DFT results

Bi2Ag2S3Cl2 in P-1, no. 2 | r²SCAN shifted to the HSE06 gap + SOC | refractive index n along b* at 589 nm: 2.82 | refractive index along the c axis at 589 nm: 3.03 | index of refraction for a-polarized light (589 nm): 3.17
Li2B2S7 in C2/c, no. 15 | r²SCAN shifted to the HSE06 gap | refractive index at 15° from [001] at a wavelength of 589 nm: 2.16 | real part of the refractive index for E ∥ b at 589 nm: 2.17 | n (λ = 589 nm, E at 46° to a): 2.48